{"formula": "AlNi", "case": "(110) slab, t ≈ 8 Å, outermost Al atoms replaced with Ga", "xc": "vdW-DF", "density of states within about 0.2 eV of the Fermi level [states/eV per atom]": 0.527}
{"formula": "α-Al₁₁La₃", "xc": "DFT-r2SCAN", "density of states within about 0.4 eV of the Fermi level [states/eV per atom]": 0.347}
{"formula": "ordered Sc₀.₂₅In₀.₂₅Al₀.₅N", "sg": "Pm", "case": "C-for-N substitution (next to 3 Al and 1 In), 1 in every 16 substituted", "xc": "DFT-PBE", "lattice constant a [Å]": 5.407, "lattice constant b [Å]": 3.347, "lattice constant c [Å]": 5.752, "mean distance from the doped site to its 4 nearest neighbours [Å]": 2.103, "change in volume per atom [%]": 0.943}
{"formula": "SnK₄Te₄", "sg": "P4̄3m", "case": "neutral Te monovacancy, 36-site supercell", "xc": "HSE06+D3(BJ)", "calculated widest gap near the Fermi level [eV]": 1.138, "calculated gap between filled and empty levels [eV]": 1.138}
{"formula": "AlGa₅N₅P", "sg": "R3", "case": "neutral N monovacancy (site 1 of 3), 24-site supercell", "xc": "DFT-PBEsol", "mean outward shift of the defect site's first shell of neighbours [Å]": -0.003, "largest shift of a host atom [Å]": 0.352}
{"formula": "HfSnGe₂O₈", "sg": "P2", "xc": "SevenNet-l3i5 (machine-learned potential)", "shear modulus (Hill average) [GPa]": 87.79, "Young's modulus (Hill average) [GPa]": 228.5, "highest zone-centre vibration of the computed cell [cm⁻¹]": 736.5, "energy of mixing from SnGe3O8 and SnHf3O8 in the P2 structure [meV/atom]": 34.61, "Poisson's ratio (Hill average)": 0.301, "longitudinal speed of sound in a polycrystal [km/s]": 6.555}
{"formula": "ordered Sr₀.₅Ca₀.₅TiO₃", "case": "(100) slab, t ≈ 8 Å, outermost O atoms replaced with S", "xc": "r2SCAN+D3(BJ)-ATM", "electron affinity [eV]": 5.69}
{"formula": "Sn₂NaAs₂", "sg": "R3̄m", "xc": "DFT-PBE", "density of states within about 0.2 eV of the Fermi level [states/eV per atom]": 0.328}